Simulation summary

Crystal	Space group	Case	Method	Remark	Result
InP	F-43m, No. 216	recoiling In atom, individual trajectory, 144-atom cell, T = 0 K, struck atom bound to 4 P atoms and given 11.9 eV of kinetic energy, directed about 3° from [111] and 3° from the direction of a bonding partner, P atom 2.5 Å forward along the recoil axis at a lateral offset of 0.1 Å	r²SCAN molecular dynamics	-	instantaneous KE of the primary recoil (t = 7.73 fs) 11.17 eV; instantaneous KE of the primary recoil (t = 10.33 fs) 10.46 eV; instantaneous KE of the primary recoil (t = 15.84 fs) 8.11 eV; instantaneous KE of the primary recoil (t = 22.27 fs) 5.03 eV; instantaneous KE of the primary recoil (t = 32.81 fs) 2.55 eV; instantaneous KE of the primary recoil (t = 50.43 fs) 1.59 eV
cubic Sc2O3	Ia-3	Mg on Sc's site next to N on O's site, in its lowest form at each charge	r2SCAN	not checked against measurements	relaxation volume ΔV_rel of the +1 charge state, Fermi energy at the valence band edge 1.4 Å³; Ω_rel for q = +1 with E_F at the conduction-band minimum 2.7 Å³